According to a collision-limit estimate on ωB97M(2)//PBE0-D3(BJ), the gas-phase reaction InF(OH)2 → InF(OH) + OH (remark: not checked against measurements) has a log10 of an upper bound on the high-pressure rate constant in s⁻¹ (200 °C) of -20.0, a log10 of an upper bound on the high-pressure rate constant in s⁻¹ (300 °C) of -13.4 and a log10 of an upper bound on the high-pressure rate constant in s⁻¹ (400 °C) of -8.7. According to rev-vdW-DF2//r²SCAN+rVV10, SnCl4 adsorbed on Si(100)-(2×1), with one H on each dimer atom (coverage 0.85 per nm², intact) (remark: not checked against measurements; at best metastable, as a reacted form is lower in r2SCAN+rVV10) has an adsorption energy (negative if bound) of -0.36 eV. According to r²SCAN+rVV10//rev-vdW-DF2, the reaction Mo(C6H6)* → Mo(cyclo[CCHCHCHCHCH])* + H* on Mo(321) (remark: the same calculation in rev-vdW-DF2 missed its lab check; the barrier may be far too high, as the path may not begin at the reactant's lowest pose) has an activation barrier from the adsorbed reactant of 1.04 eV. According to B2GP-PLYP-D3(BJ)//ωB97X-D3(BJ), the polar dissociation of an isolated CFClBrI molecule to CFBrI⁺ and Cl⁻ by electron impact (remark: not checked against measurements) has a thermochemical threshold energy at 0 K of 7.33 eV. At the detailed balance with unit sticking on optB88-vdW//rev-vdW-DF2 level, Al(CH3)2Cp adsorbed on Al-terminated γ-TiAl(110) (remark: the same calculation in rev-vdW-DF2 missed its lab check on binding energies; some starts fell apart, so it may be short-lived) shows a log10 of the desorption rate constant in s⁻¹ (200 °C) of 8.0, a log10 of the desorption rate constant in s⁻¹ (300 °C) of 9.9 and a log10 of the desorption rate constant in s⁻¹ (400 °C) of 11.2. At the ωB97M-V//ωB97X-D3(BJ) level, H atom loss from gas-phase SnH3(CF3)⁻ to give SnH2(CF3)⁻ (remark: not checked against measurements) shows a dissociation energy at 0 K of 0.85 eV. At the r²SCAN with semicore states level, a Ga atom (bonded to 4 O at 1.79 to 1.92 Å) in a-InGaZnO4 (low density, 5.53 g/cc) (quenched structure 8, no defects) (remark: such values missed their lab check; a learned potential made the glass) shows a quadrupole coupling C_Q of ⁷¹Ga of 28.9 MHz. According to transition-state theory on r²SCAN+rVV10, one H2 molecule in amorphous Si3N4 (at one cell's bottleneck, in a ring of 4 Si and 4 N atoms, centred 1.8 Å from the nearest atom of the undisturbed glass, closest contact H to Si 1.87 Å) (remark: not checked against measurements; a learned potential made the glass; for the intact gas, which may also react with the glass; uncertain by an order of magnitude or more; a real film may be far more permeable) has a log10 of the permeability in mol/(m s Pa) (that cell's, dilute gas, 25 °C) of -69.9, a log10 of the permeability in mol/(m s Pa) (that cell's, dilute gas, 200 °C) of -49.1, a log10 of the permeability in mol/(m s Pa) (that cell's, dilute gas, 400 °C) of -38.6 and a log10 of the permeability in mol/(m s Pa) (that cell's, dilute gas, 900 °C) of -28.0. At the DD-PBE0 level, V_O in a-In-Ga-Zn-O (In:Ga:Zn = 2:1:2) (averaged across sites) (remark: a learned potential made the glass; may be too deep; leaves out levels buried in the valence band, so may be too shallow; some of its traps are shallow in r2SCAN, and may ionise in a larger cell) shows a filled Kohn-Sham defect level relative to the conduction band minimum (charge 0) of -1.94 eV. According to PBEsol, charge-compensated Gd/Sc co-doped polar orthorhombic ZrO2 (Pca2_1) with Gd on 3.12% and Sc on 3.12% of cation sites and vacancies on 1.56% of O sites (stress-free cell, one SQS of composition Zr30GdScO63, uniform +P to -P reversal, polar ↔ spacer layers) (remark: the same calculation in r2SCAN+rVV10 missed its lab check; real films switch at far lower fields) has an intrinsic coercive field from the path's steepest slope (forward) of 8.3 MV/cm and an intrinsic coercive field from the path's steepest slope (backward) of 5.8 MV/cm. At the r2SCAN level, the coincidence interface of C54 TiSi2(001) with Ru(0001) (matched at 1:3 surface cells, rotated by 29.9°, Ru strained by 2% and 1.4%, with a the shortest axis and c the longest) (remark: an idealized interface) shows a shortest Si-Ru distance across the interface of 2.45 Å and a shortest Ti-Ru distance across the interface of 2.61 Å. At the PBEsol level, LiTaO3 (R3c) (LiNbO3-type structure, in compression along [0001], other stresses relaxed) (remark: past the first instability in r2SCAN) shows a true compressive stress (at 14% compressive strain) of 31.0 GPa, a true compressive stress (at 16% compressive strain) of 35.6 GPa, a true compressive stress (at 18% compressive strain) of 39.7 GPa, a true compressive stress (at 20% compressive strain) of 43.6 GPa, a true compressive stress (at 22% compressive strain) of 47.4 GPa and a true compressive stress (at 24% compressive strain) of 50.7 GPa. According to ωB97M-V//ωB97X-D3(BJ), the gas-phase dissociation GaMe2Ph⁻ → GaMe2⁻ + Ph (remark: not checked against measurements) has a dissociation energy at 0 K of 2.83 eV. According to transition-state theory on rev-vdW-DF2//r²SCAN+rVV10, the reaction [C4H9S]* + RuCpEt(CO)2 → [C4H9S]Ru(C5H5)Et(CO)* + CO (RuCpEt(CO)2 = dicarbonyl(cyclopentadienyl)(ethyl)ruthenium) at a full inhibitor layer of butanethiol (bound by BuSH → C4H9S* + ½ H2; 5.7 per nm²), less one molecule per cell, on bare Ru(0001) (1.57 nm² cell, gas at 10 Pa) (remark: not checked against measurements; from a constrained structure, not a true saddle; the final products' energy is unknown; with estimated vibrations) has a log10 of the net rate per site in s⁻¹, ignoring competing reactions (150 °C) of -30.9, a log10 of the net rate per site in s⁻¹, ignoring competing reactions (250 °C) of -25.6 and a log10 of the net rate per site in s⁻¹, ignoring competing reactions (350 °C) of -21.9. According to r²SCAN-D4//ωB97X-D3(BJ), the gas-phase electron-impact dissociative ionization e + POI → PI⁺ + O + 2e (remark: not checked against measurements) has a thermochemical threshold energy at 0 K of 14.94 eV. At the r²SCAN on r²SCAN+rVV10 geometries level, an O atom (in C3H7O; bonded to C, and to Si of the surface; accepting an H bond from O) of reacted iPrOH (split into C3H7O (on Si) and H (on O)) on dehydrated amorphous SiO2 surface exposing strained silicon atoms and bearing 1.4 free OH groups per square nanometer (areal coverage of 0.69 per square nanometer) (remark: one small patch, and a learned potential made the glass; the surface is metastable, as it has a lower form; other products may be lower) shows a Bader charge of O (ground state) of -1.38 e, a Bader charge of O (with the core hole, counting its charge) of -0.78 e and an adsorbate's gain of Bader electrons with the core hole (which overstates the charge transfer) of 0.18. According to r2SCAN, Pb replacing Cu at the peak of the γ-surface path for a 1/6[11-2] displacement on (111) in copper (Fm-3m, #225) (remark: not checked against measurements) has a segregation energy (on the site nearest the fault plane, negative if bound) of -0.186 eV and a change in the fault energy per 1% of sites (estimated for a dilute random solution) of -9.7 mJ/m². According to rev-vdW-DF2, SiF3CH3 adsorbed on Si-terminated C49-TiSi2(021) (axes a < c < b) (remark: this method missed its lab check on binding energies) has a harmonic free energy of adsorption at 10 Pa (200 °C) of 0.85 eV, a harmonic free energy of adsorption at 10 Pa (300 °C) of 1.07 eV and a harmonic free energy of adsorption at 10 Pa (400 °C) of 1.29 eV. At the rev-vdW-DF2 level, the elementary step H2* + F* → HF* + H* on RhAl(110) with mixed Al/Rh termination (remark: this method missed its lab check) shows an activation barrier from the separately adsorbed reactants of 0.66 eV. At the HSE06 ΔSCF on r²SCAN+rVV10 geometries level, a C atom (in C12H27HfO3; bonded to 3 H and C; one of 9 alike) of the adsorbed product of the step O-H* + Hf(OtBu)4 → O-Hf(OtBu)3* + tBuOH on hydroxylated monoclinic HfO2(-111), with 2.3 terminal OH and 2.3 bridging OH per nm² (coverage 0.76 per nm²) (remark: not checked against measurements; the product may have lower forms) shows a core-level C 1s binding-energy shift (relative to C bonded to 3 H and C in gaseous Hf(OtBu)4) of 0.18 eV. According to r²SCAN+rVV10, P42/nmc-phase HfO2 whose cation sites are 6.25% La and whose O sites are 1.56% vacant, the vacancies compensating the dopant (polar-phase (001) in-plane lattice, ε∥ = -2%, this phase in its lowest-energy epitaxial orientation, single quasirandom Hf30La2O63 supercell) (remark: the tetragonal cell is distorted, and is tetragonal only on average) has a density of 10.340 g/cm³ and an effective polar phonon frequency of 245 cm-1. According to r²SCAN+rVV10, rutile TiO2 ((111) film at -0.5% biaxial strain, space group C2/m) (remark: not checked against measurements) has a mean bond length of Ti of 1.951 Å, a shortest bond of Ti of 1.941 Å, an effective coordination number of Ti of 6, a largest displacement of Ti from its ideal site of 0.00 Å and a largest displacement of O from its ideal site of 0.01 Å. According to ωB97M-V//ωB97X-D3(BJ), Mo(CO)(PH3)(g) dissociating to Mo(CO)(g) and PH3(g) (remark: not checked against measurements; a ground state's spin is unsure; the neutral has a lower form) has a bond dissociation energy at 0 K of 1.02 eV. According to RPBE + defect scattering theory, a Ru(Si) center in cobalt monosilicide (P2_13, #198) (remark: not checked against measurements; only the initial slope, as a whole at.% may add far less; may not be converged with the cell's size; it's magnetic in only some functionals) has a residual resistivity in the dilute limit of 1230 μΩ cm per at.%.